DFT results

* hydroxylated (010) surface of β-Ga2O3 with terminal and bridging OH densities of 5.8 and 5.8 nm⁻², respectively, reaction O-GaMe2* + OH → O-GaMe(OH)* + Me (ligand's substitution by a radical; following O-H* + GaMe3 → O-GaMe2* + CH4; the grafted Ga is bonded to one O and one OH of the surface), periodic surface cell, 1.37 nm²: r2SCAN+rVV10 bond distance of the new Ga-O bond in the product state 1.92 Å
* hydroxylated α-cristobalite SiO2(101) (single silanols, 4.9 OH/nm²), reaction O-Ga(NMe2)2* + H2O → O-Ga(NMe2)(OH)* + HNMe2 (co-reactant's ligand exchange; following O-H* + Ga(NMe2)3 → O-Ga(NMe2)2* + HNMe2; the grafted Ga is bonded to one O and one OH of the surface), slab area 1.63 nm² per cell: r2SCAN+rVV10 final-state Ga–O bond length (new bond) 1.81 Å, final-state H–O bond length (new bond) 0.98 Å
* hydroxylated bixbyite In2O3(111), with 3.4 bridging OH per nm², reaction O-GaEt2* + H2O → O-GaEt(OH)* + C2H6 (co-reactant's ligand exchange; following O-H* + GaEt3 → O-GaEt2* + C2H6; the grafted Ga is bonded to one O and one OH of the surface), 1.78 nm² cell: r2SCAN+rVV10 bond distance of the new Ga-O bond in the product state 1.89 Å